Computed values

* orthorhombic AlAu$_2$ (space group No. 69): HSE12s density of states within about 0.4 eV of the Fermi level 0.203 states/eV per atom
* tetragonal TiTl$_2$FCl$_4$ (space group No. 123), Br dopant on a Cl site, on 1 of 16 sublattice sites: DFT (PBEsol) density of states within about 0.4 eV of the Fermi level 0.381 states/eV per atom, spin polarisation near the Fermi level 97.81 %, net spin moment of the cell 4 μB, largest spin moment on one atom 0.734 μB
* hexagonal Ir$_3$Ru$_3$W$_2$ (space group No. 187): r²SCAN+rVV10 density of states within about 0.4 eV of the Fermi level 0.522 states/eV per atom
* hexagonal In$_4$Co$_2$Sc$_3$ (space group No. 174), Mn dopant on a Co site (6-fold site), on 1 of 6 sublattice sites: hybrid DFT (HSE06) density of states within about 0.4 eV of the Fermi level 0.287 states/eV per atom, spin polarisation near the Fermi level -6.02 %, net spin moment of the cell 6.937 μB, largest spin moment on one atom 4.320 μB
* MgLa2Pd2 (space group P4/mbm), neutral Pd vacancy, 30-atom cell: SCAN+rVV10 density of states within about 0.4 eV of the Fermi level 0.703 states/eV per atom
* monoclinic Sn$_4$AgAu (space group No. 12), Ge dopant on a Sn site, on 1 of 16 sublattice sites: DFT (r2SCAN) density of states within about 0.4 eV of the Fermi level 0.393 states/eV per atom
* orthorhombic Ga$_3$Zn$_4$Sr$_2$Ge (space group No. 21): DFT (r2SCAN) density of states within about 0.4 eV of the Fermi level 0.337 states/eV per atom
* Sc6Te3SeS2 (space group C2/m), Cl substituting for S, 16.7% Cl: hybrid DFT (HSE06) density of states within about 0.4 eV of the Fermi level 0.236 states/eV per atom
* Sc5Cu2 (space group C2/c), neutral Sc vacancy (next to 4 Cu and 8 Sc), 28-atom cell: DFT (PBEsol) density of states within about 0.4 eV of the Fermi level 1.153 states/eV per atom
* Fe3Ge (space group Pm-3m), Cd substituting for Fe, 1 in 24: DFT (PBEsol) density of states within about 0.4 eV of the Fermi level 0.974 states/eV per atom, spin polarisation near the Fermi level -52.93 %, net spin moment of the cell 46.52 μB, largest spin moment on one atom 2.178 μB
* hexagonal AlAg$_2$ (space group No. 189): hybrid DFT (HSE06) density of states within about 0.4 eV of the Fermi level 0.239 states/eV per atom
* monoclinic AlBa$_2$Te$_4$ (space group No. 11): DFT (r2SCAN) (remark: doubtful) density of states within about 0.4 eV of the Fermi level 0.030 states/eV per atom
* Cr3Si-type PtNb$_3$: LDA+U+SOC density of states within about 0.4 eV of the Fermi level 1.089 states/eV per atom
* trigonal Bi$_2$FeZr$_6$ (space group No. 157): r²SCAN+SOC density of states within about 0.4 eV of the Fermi level 0.916 states/eV per atom
* triclinic Cu$_{13}$Au$_2$ (space group No. 2), Ag dopant on an Au site, on 1 of 4 sublattice sites: DFT (r2SCAN) density of states within about 0.4 eV of the Fermi level 0.283 states/eV per atom
* tetragonal ZnNi$_2$V (space group No. 123), neutral C in an interstitial position, 32-atom supercell: MGGAC density of states within about 0.4 eV of the Fermi level 0.648 states/eV per atom
* monoclinic NiPt$_5$Ge$_3$ (space group No. 8), neutral antisite Ge on the Pt sublattice (site 3 of 3), 27-atom supercell: hybrid DFT (HSE06) density of states within about 0.4 eV of the Fermi level 0.202 states/eV per atom
* BaOs4Sb12 (space group Im-3), neutral Os vacancy, 34-atom cell: DFT (r2SCAN) density of states within about 0.4 eV of the Fermi level 0.436 states/eV per atom
* tetragonal AlRh$_3$ (space group No. 127): v2-sregTM density of states within about 0.4 eV of the Fermi level 0.837 states/eV per atom
* cubic AlCo$_4$Nb (space group No. 216): SOGGA density of states within about 0.4 eV of the Fermi level 1.241 states/eV per atom, spin polarisation near the Fermi level -1.02 %, largest spin moment on one atom 0.021 μB
* monoclinic AgNiS$_4$ (space group No. 13), neutral Ag-site vacancy, 24-atom supercell: BEEF-vdW density of states within about 0.4 eV of the Fermi level 0.596 states/eV per atom
* Ga2Al2N3As (space group P1), neutral Al-on-As antisite (next to 1 Al and 3 Ga), 32-atom cell: hybrid DFT (HSE06) density of states within about 0.4 eV of the Fermi level 0.087 states/eV per atom
* triclinic Mo$_2$AsS$_2$ (space group No. 2), neutral As-site vacancy, 30-atom supercell: DFT (PBEsol) density of states within about 0.4 eV of the Fermi level 0.364 states/eV per atom
* trigonal NbTaCAs (space group No. 164), Ge dopant on an As site, on 1 of 8 sublattice sites: DFT (r2SCAN) density of states within about 0.4 eV of the Fermi level 0.308 states/eV per atom